Computed values

MS-PBEl gives Sc2O (space group P-3m1) a computed band gap of 0.00 eV.

LDA gives cubic Ba-Sr-Pb compound BaSrPb (space group No. 216) a volume of 43.9 Å³ per atom.